Calculated properties

Task: estimate the r2SCAN result for Be$_{3}$V$_{2}$Ge [P6$_{3}$/mmc, #194] (spin polarization neglected).
Answer: volumetric mass density 5.32 g/cm^3, atomization energy per atom 4.44 eV atom⁻¹ and D(E$_{F}$) 0.25 per eV per atom